Calculated properties

Formula, Symmetry, Functional, Density of states within about 0.2 eV of the Fermi level [states/eV per atom]
GaNb6Ti, No. 38, SCAN+rVV10, 1.060